Simulation summary

- reactant complex of the gas-phase reaction Ru(tmm)(CO)2 + C6H5OH → RuH(OC6H5)(tmm)(CO)2, singlet; second reactant: a molecular model of a phenolic hydroxyl; surface modeled: an oxidised carbon mask, or a resist; tmm: trimethylenemethane: r2SCAN-D4//ωB97X-D3(BJ) (remark: not checked against measurements) H_rel (298 K, separated reactants as zero) -82.4 kJ mol⁻¹